Simulation summary

Calculations on P6222 NbSi2(10-10) on I-42d AgInSe2(101) with r2SCAN+rVV10 with HSE06 band edges (remark: this method failed a lab check: a barrier's change between two metals on one substrate) yield a barrier height Φ_Bn of -0.0220 eV and a barrier height Φ_Bp of 0.905 eV. With r2SCAN+rVV10, we obtain for Pm-3m VRh3(100) on Fm-3m TiC(100) a work of separation (WoS) of 4.12 J m⁻², a minimum interfacial distance of 2.02 Å and a contact potential across the interface of 0.322 eV.